Calculated properties

When monoclinic ordered GaAs0.8P0.2 in P2_1 is calculated with r²SCAN+rVV10, the volume per atom is 22.0 Å³ per atom.
When MoPt3P5 in P21/c is calculated with r²SCAN+rVV10, the volume per atom is 15.3 Å³ per atom.
We ran DFT (r2SCAN) on orthorhombic Al2Fe in Fddd and found that its volume per atom is 14.2 Å³ per atom.
When rhombohedral InZn2N in R-3m is calculated with DFT (r2SCAN), the volume per atom is 16.3 Å³ per atom.
We ran DFT (r2SCAN) on monoclinic RuPtCu2O5 in P2/m and found that its volume per atom is 12.5 Å³ per atom.
When tetragonal Cu2Pt2Mn4N in P4/mmm is calculated with DFT (r2SCAN), the volume per atom is 12.9 Å³ per atom.
We ran r²SCAN+rVV10 on monoclinic GeTeS in P2_1/c and found that its volume per atom is 29.4 Å³ per atom.
When Zn3BN3 in R3m is calculated with DFT (r2SCAN), the volume per atom is 10.3 Å³ per atom.
When monoclinic TiPbO2 in P2/c is calculated with r²SCAN+U+rVV10, the volume per atom is 15.5 Å³ per atom.
When HfAl3Si in Cmcm is calculated with DFT (r2SCAN), the volume per atom is 16.3 Å³ per atom.
When monoclinic ScSbSe2 in P2_1/m is calculated with r²SCAN+rVV10, the volume per atom is 27.5 Å³ per atom.
We ran r²SCAN+rVV10 on TiCoZnSb2 in Pmn21 and found that its volume per atom is 19.7 Å³ per atom.